First-principles data

rhombohedral ordered In$_{0.5}$Al$_{0.5}$P (space group No. 160), under uniaxial strain of +2.4% in the [11$\bar{2}$0] direction, other dimensions fixed / DFT-LDA / electron effective mass: 0.37 m_0